First-principles data

Formula	System	Method	Shortest Sr–Sb bond length, q = 0 [Å]	Sr displacement from the ideal lattice site, charge state 0 [Å]	Shortest Sr–Sb bond length, q = -1 [Å]	Sr displacement from the ideal lattice site, charge state -1 [Å]
InSb-I	Sr incorporated on the In sublattice	DD-RSH-CAM	3.09	1.33	3.08	2.25